Computed values

[LDA] GaSbTe₃ (R3m): lowest optical phonon at the zone centre (negative if imaginary) = 43.03 cm⁻¹
[MACE-MPA-0 (machine-learned potential)] ordered Ta₀.₅Nb₀.₅N (P6̄m2): lowest optical phonon at the zone centre (negative if imaginary) = 161.8 cm⁻¹
[MACE-MPA-0 (machine-learned potential)] Pt₁₀AuAlP₂ (Pmmm): lowest optical phonon at the zone centre (negative if imaginary) = 51.08 cm⁻¹
[PBE+D3(BJ)] Sb₂Te₃ (R3̄m), +2% equibiaxial strain in (0001), other strain components zero: lowest optical phonon at the zone centre (negative if imaginary) = 48.92 cm⁻¹
[PBE] cubic perovskite BaRuO₃ (Pm3̄m), at 4 GPa (remark: doubtful): lowest optical phonon at the zone centre (negative if imaginary) = 144.8 cm⁻¹
[PET-OMAD-S+D3(BJ) (machine-learned potential)] CaBe2As2 (P-3m1), +1% uniaxial strain along [0001]: lowest optical phonon at the zone centre (negative if imaginary) = 96.24 cm⁻¹
[PET-OMAD-S (machine-learned potential)] TaGa₃ (I4/mmm), (001) biaxial strain, ε = -1%: lowest optical phonon at the zone centre (negative if imaginary) = 92.21 cm⁻¹
[PET-MAD-S 1.6 (machine-learned potential)] CaF2-type CoSi₂: lowest optical phonon at the zone centre (negative if imaginary) = 301.7 cm⁻¹
[PET-OMat-S (machine-learned potential)] TiHfRu₂N₂ (P4mm): lowest optical phonon at the zone centre (negative if imaginary) = -325.9 cm⁻¹
[PBE] ScAlN2 (R-3m): lowest optical phonon at the zone centre (negative if imaginary) = 205.2 cm⁻¹, mean electronic relative permittivity = 8.032
[PET-OMAD-S (machine-learned potential)] TiAl (Cmmm): lowest optical phonon at the zone centre (negative if imaginary) = 267.5 cm⁻¹
[SCAN] GaBP₂ (P3m1): lowest optical phonon at the zone centre (negative if imaginary) = 116.6 cm⁻¹
[r²SCAN] CeMg2Si2-type BaPd₂As₂: lowest optical phonon at the zone centre (negative if imaginary) = 74.89 cm⁻¹
[MACE-MPA-0 (machine-learned potential)] GaAlS3 (Cm): lowest optical phonon at the zone centre (negative if imaginary) = 45.51 cm⁻¹
[MACE-MPA-0 (machine-learned potential)] ordered Hf₀.₅Zr₀.₅S₂, ultrathin sheet: lowest optical phonon at the zone centre (negative if imaginary) = 49.24 cm⁻¹
[PET-OMAD-S+D3(BJ) (machine-learned potential)] CsPbBr₂I (Amm2): lowest optical phonon at the zone centre (negative if imaginary) = -27.88 cm⁻¹
[PBEsol] KO₃Br (R3m): lowest optical phonon at the zone centre (negative if imaginary) = 99.35 cm⁻¹, mean electronic relative permittivity = 3.055, long-wavelength refractive index (mean over directions) = 1.748, birefringence (extraordinary less ordinary index) = -0.145; vs observed: refractive index = 1.599 (trigonal, at 589 nm, along c)
[PET-MAD-S 1.6+D3(BJ) (machine-learned potential)] ordered Sc₀.₈Ga₀.₂N (C2/m): lowest optical phonon at the zone centre (negative if imaginary) = 118.1 cm⁻¹
[PBEsol] ordered Hg₀.₅Zn₀.₅Se (R3m), (0001) biaxial strain, ε = +1%: lowest optical phonon at the zone centre (negative if imaginary) = 31.57 cm⁻¹
[SevenNet-l3i5 (machine-learned potential)] ordered Ge₀.₂₅Si₀.₇₅ (Fmm2), uniaxial strain ε = -0.5% along [001]: lowest optical phonon at the zone centre (negative if imaginary) = 152.3 cm⁻¹
[BLYP] wurtzite InN (P6₃mc): lowest optical phonon at the zone centre (negative if imaginary) = 83.36 cm⁻¹
[MACE-MPA-0 (machine-learned potential)] GeZn₃O₄ (P4/mmm): lowest optical phonon at the zone centre (negative if imaginary) = -219.7 cm⁻¹
[LDA] RuNb₃O₈ (Immm): lowest optical phonon at the zone centre (negative if imaginary) = -217.4 cm⁻¹
[PET-OMat-S (machine-learned potential)] Nd₂Au₂GaBi (P6̄m2): lowest optical phonon at the zone centre (negative if imaginary) = -74.56 cm⁻¹